Calculated properties

DFT (LDA) run on Lu-doped polar orthorhombic Hf₀.₅Zr₀.₅O₂ (Pca2₁) with Lu on 6.25% of cation sites and charge-compensating vacancies on 1.56% of O sites, 0% biaxially strained (001) film, disorder represented by a single Hf₁₅Zr₁₅Lu₂O₆₃ SQS, concerted polarization flip, polar and spacer layers exchanging roles (remark: the same calculation in r2SCAN+rVV10 missed its lab check; real films switch at far lower fields) finished: intrinsic coercive field for forward switching, from the steepest slope of the energy path = 10.3 MV/cm, intrinsic coercive field from the maximum slope of the switching path, backward = 9.0 MV/cm
r2SCAN+rVV10 run on polar orthorhombic (Pca21) HfO2 with Y on 6.25% of the cation sites and Mo on 3.12% of the cation sites, stress-free, one quasi-random Hf29Y2MoO64 cell, uniform polarization reversal with oxygen crossing the cation planes, through Pbcm (remark: this method missed its lab check; real films switch at far lower fields) finished: intrinsic coercive field for forward switching, from the steepest slope of the energy path = 17.6 MV/cm, intrinsic coercive field from the maximum slope of the switching path, backward = 17.6 MV/cm
r2SCAN+rVV10 run on polar orthorhombic Hf₀.₅Zr₀.₅O₂ (space group Pca2_1) with 6.25% of the cations replaced by Ba and 6.25% by W, fully relaxed at zero stress, one Hf₁₄Zr₁₄Ba₂W₂O₆₄ special quasirandom structure, uniform switching path that exchanges the polar and spacer layers (remark: this method missed its lab check; real films switch at far lower fields) finished: intrinsic coercive field for forward switching, from the steepest slope of the energy path = 5.9 MV/cm, intrinsic coercive field from the maximum slope of the switching path, backward = 8.5 MV/cm
DFT-PBEsol run on polar orthorhombic (Pca21) HfO2 with Ba on 3.12% of the cation sites and Mo on 3.12% of the cation sites, stress-free, one quasi-random Hf30BaMoO64 cell, uniform polarization reversal through the tetragonal structure (remark: the same calculation in r2SCAN+rVV10 missed its lab check; real films switch at far lower fields) finished: intrinsic coercive field for forward switching, from the steepest slope of the energy path = 12.4 MV/cm, intrinsic coercive field from the maximum slope of the switching path, backward = 12.4 MV/cm
DFT-PBEsol run on Ba-doped polar orthorhombic HfO₂ (Pca2₁) with Ba on 6.25% of cation sites and charge-compensating vacancies on 3.12% of O sites, uniform cation-plane-crossing switching path through Pbcm (oxygen crosses), (111) film, ε_biax = +2%, one quasirandom Hf₃₀Ba₂O₆₂ cell (remark: the same calculation in r2SCAN+rVV10 missed its lab check; real films switch at far lower fields) finished: intrinsic coercive field for forward switching, from the steepest slope of the energy path = 16.0 MV/cm, intrinsic coercive field from the maximum slope of the switching path, backward = 16.3 MV/cm
r2SCAN+rVV10 run on polar orthorhombic Hf₀.₅Zr₀.₅O₂ (space group Pca2_1) with 3.12% of the cations replaced by Y and 3.12% by P, zero stress, single Hf₁₅Zr₁₅YPO₆₄ SQS, homogeneous polarization switching via Pbcm, O ions crossing the cation planes (remark: this method missed its lab check; real films switch at far lower fields) finished: intrinsic coercive field for forward switching, from the steepest slope of the energy path = 34.6 MV/cm, intrinsic coercive field from the maximum slope of the switching path, backward = 37.5 MV/cm
DFT-PBEsol run on polar orthorhombic (Pca21) Hf0.5Zr0.5O2 with Sn on 6.25% of the cation sites, (001) film at 0% biaxial strain, one quasi-random Hf15Zr15Sn2O64 cell, uniform polarization reversal with the polar and spacer layers swapping roles (remark: the same calculation in r2SCAN+rVV10 missed its lab check; real films switch at far lower fields) finished: intrinsic coercive field for forward switching, from the steepest slope of the energy path = 13.2 MV/cm, intrinsic coercive field from the maximum slope of the switching path, backward = 12.7 MV/cm
r2SCAN+rVV10 run on polar orthorhombic (Pca21) ZrO2 with La on 6.25% of the cation sites and Cl on 3.12% of the anion sites, stress-free, one quasi-random Zr30La2O62Cl2 cell, uniform polarization reversal through the tetragonal structure (remark: this method missed its lab check; real films switch at far lower fields) finished: intrinsic coercive field for forward switching, from the steepest slope of the energy path = 12.6 MV/cm, intrinsic coercive field from the maximum slope of the switching path, backward = 11.9 MV/cm